Simulation summary

* amorphous SiO2 surface bearing 4.1 OH groups per nm², reaction O-H* + Hf(OtBu)4 → O-Hf(OtBu)3* + tBuOH (Hf(OtBu)4 = tetrakis(tert-butoxo)hafnium) at a full inhibitor layer of acetic acid (bound by AcOH + OH* → C2H3O2* + H2O; 3.4 per nm²), 1.45 nm² cell, gas at 10 Pa: transition-state theory on rev-vdW-DF2//r2SCAN+rVV10 (remark: not checked against measurements; an unconfirmed saddle; one patch of a glass that a learned potential made; the separated products may be too high; the slab has a lower form; with estimated vibrations) log10(net TOF / s⁻¹) at 150 °C, without competing reactions -5.2, log10(net TOF / s⁻¹) at 250 °C, without competing reactions -5.3, log10(net TOF / s⁻¹) at 350 °C, without competing reactions -5.3